Calculated properties

PET-OMat-S (machine-learned potential) predicts that the (11-20) surface of SrNiCuSi (P-6m2) (8.1 Å film) has an E_surf of 1.04 J m-2.
HSE06 predicts that the (11-20) surface of Zr2TiNbN4 (P-6m2, hexagonal) (6.1 Å thick layer) (remark: doubtful: it includes the strain energy of another functional's geometry) has an E_surf of 2.39 J m-2.
PET-OMAD-S (machine-learned potential) gives the (1 0 0) surface of Rh2PdSn (I4/mmm, tetragonal) (6.1 Å thick layer) an E_surf of 1.75 J m-2.
PBEsol gives the (110) surface of FeRhPdZn (F-43m) (4.2 Å film) an E_surf of 1.86 J m-2.
LDA gives the (0 1 0) surface of YBiO4 (C2/c, monoclinic) (16.6 Å thick layer) (remark: doubtful: it includes the strain energy of another functional's geometry) an E_surf of 1.62 J m-2.
MACE-MPA-0 (machine-learned potential) gives the (11-20) surface of Sc4Ag2ZnGa (R-3m, rhombohedral) (11.8 Å thick layer) an E_surf of 1.15 J m-2.
SevenNet-0 (machine-learned potential) predicts that the (1 1 0) surface of V2MoCr (P4/mmm, tetragonal) (8.4 Å thick layer) has an E_surf of 2.94 J m-2.
PET-OMAD-S (machine-learned potential) gives the (1 0 0) surface of Sr2ZnNAs (P21/m, monoclinic) (13.0 Å thick layer) an E_surf of 0.56 J m-2.
SevenNet-l3i5 (machine-learned potential) predicts that the (0 1 0) surface of Zr2Ti2C3 (C2/m, monoclinic) (8.1 Å thick layer) has an E_surf of 2.58 J m-2.
r²SCAN predicts that the (101) surface of Nb5Mo4Ru (P4/mmm) (12.5 Å film) has an E_surf of 3.12 J m-2.
r²SCAN predicts that the (1 1 0) surface of MnCo2Ga3 (P4/mmm, tetragonal) (5.9 Å thick layer) (remark: doubtful) has an E_surf of 1.43 J m-2.
HSE06 predicts that the (1 1 0) surface of Ca5AuZn4 (P4/mmm, tetragonal) (5.1 Å thick layer) (remark: doubtful: it includes the strain energy of another functional's geometry) has an E_surf of 0.58 J m-2.